single Rh adatom on Si(100)-(2×1), with one OH and one H on each dimer, and every OH on the same side of the row, including any reaction with the surface by GGA-PBEsol (remark: the same calculation in r2SCAN+rVV10 missed its lab check; may include a change of the surface itself; an atom lies within the surface; it reacts with the surface, and a lower structure may well be missing) → binding energy against the free atom (positive if bound) 6.13 eV
single Cu adatom on α-cristobalite SiO2(101) with 4.9 Cl per nm², unreacted with the surface by r²SCAN+rVV10 (remark: this method missed its lab check) → binding energy against the free atom (positive if bound) 0.30 eV
single In adatom on a free monolayer of MoS2, with one top S in 16 missing, unreacted with the surface by HSE06+D3(BJ)//r²SCAN+rVV10 (remark: the same calculation in r2SCAN+rVV10 missed its lab check; the program warned about an electronic state) → binding energy against the free atom (positive if bound) 3.02 eV
single Ir adatom on hydroxylated α-Al2O3(0001), with 15.3 bridging OH per nm², unreacted with the surface by rev-vdW-DF2 (remark: the same calculation in r2SCAN+rVV10 missed its lab check) → binding energy against the free atom (positive if bound) 1.58 eV
a single Au adatom on bare monoclinic HfO2(-111), unreacted with the surface by HSE06+D3(BJ)//r²SCAN+rVV10 (remark: the same calculation in r2SCAN+rVV10 missed its lab check) → binding energy against the free atom (positive if bound) 1.18 eV
one Ag adatom on F/TiN(111) (θ_F = 1 ML, F on the sites of the next N layer), unreacted with the surface by RPBE (remark: the same calculation in r2SCAN+rVV10 missed its lab check; an idealized termination) → binding energy against the free atom (positive if bound) 0.02 eV